{"compound": "tetragonal AuFe2Ni4Pd", "space_group": "P4/mmm", "method": "HSE03", "DOS within ~0.2 eV of EF [states/eV per atom]": 0.295, "spin polarisation of the electronic states near the Fermi level [%]": -43.13, "largest on-site spin moment [Bohr magnetons]": 3.558}
{"compound": "cubic Si3U", "space_group": "Pm-3m", "method": "PBEsol", "DOS within ~0.2 eV of EF [states/eV per atom]": 0.770, "average electron speed at the Fermi level [10⁵ m/s]": 4.402, "GH [GPa]": 111.3, "Hill Young's modulus EH [GPa]": 266.2, "elastic tensor component C11 [GPa]": 265.1, "elastic tensor component C12 [GPa]": 86.36}
{"compound": "CdIn7", "space_group": "Fm-3m", "method": "GAM", "remark": "doubtful", "DOS within ~0.2 eV of EF [states/eV per atom]": 0.377}
{"compound": "Ag5Al4", "space_group": "P-1", "system": "-1.5% uniaxial strain along [001]", "method": "r2SCAN", "DOS within ~0.2 eV of EF [states/eV per atom]": 0.193, "E_strained − E_unstrained [meV/atom]": 1.724, "uniaxial normal stress (compression negative) [GPa]": -2.372}
{"compound": "tetragonal AsLaPdRhSb", "space_group": "P4/nmm", "system": "ε_biax = -4.5% in the (001) plane, all other strains zero", "method": "r²SCAN+rVV10", "remark": "doubtful", "DOS within ~0.2 eV of EF [states/eV per atom]": 0.346}
{"compound": "Rh2Pt7", "space_group": "Fmmm", "system": "on the lattice of Co2Pt7", "method": "r2SCAN", "DOS within ~0.2 eV of EF [states/eV per atom]": 1.782, "GH [GPa]": 88.72, "Hill Young's modulus EH [GPa]": 243.5, "Hill-averaged Poisson ratio": 0.372, "polycrystalline longitudinal elastic wave velocity vl [km s⁻¹]": 4.673, "polycrystalline shear wave velocity [km s⁻¹]": 2.109}
{"compound": "CrFe3Te4", "space_group": "P-43m", "system": "-3% biaxial strain in the (001) plane", "method": "LDA", "DOS within ~0.2 eV of EF [states/eV per atom]": 1.457, "spin polarisation of the electronic states near the Fermi level [%]": -33.25, "largest on-site spin moment [Bohr magnetons]": 2.216}
{"compound": "rhombohedral BaN2Zr", "space_group": "R-3m", "system": "+1.6% isotropic strain within the (10-10) plane", "method": "LDA", "remark": "doubtful: the average over energy may be far from the value at the Fermi level itself, and can even change the other way", "DOS within ~0.2 eV of EF [states/eV per atom]": 0.174}
{"compound": "tetragonal Co2Ga3Ni", "space_group": "P4/mmm", "system": "-1.5% isotropic strain within the (001) plane", "method": "OFR2", "DOS within ~0.2 eV of EF [states/eV per atom]": 0.403, "E_strained − E_unstrained [meV/atom]": 0.892, "mean in-plane stress σ∥ (positive = tensile) [GPa]": -1.084}
{"compound": "HgMnSSe", "space_group": "Cm", "method": "N12", "DOS within ~0.2 eV of EF [states/eV per atom]": 0.044, "spin polarisation of the electronic states near the Fermi level [%]": 52.90, "largest on-site spin moment [Bohr magnetons]": 4.273}
{"compound": "orthorhombic Cd3Cu2InMg2", "space_group": "C222", "system": "using the Mg2Cd3AgCu2 cell parameters", "method": "r2SCAN", "remark": "doubtful", "DOS within ~0.2 eV of EF [states/eV per atom]": 0.356}
{"compound": "tetragonal Au2La3", "space_group": "P4/mbm", "method": "HSE06", "DOS within ~0.2 eV of EF [states/eV per atom]": 0.880, "ΔE (vs. I4/mmm phase) [meV/atom]": -27.31}